Simulation summary

Compound & Space group & Functional & Density of states within about 0.2 eV of the Fermi energy [states/eV per atom] \\
\hline
Zn₅Au & Cmmm & TPSS & 0.278 \\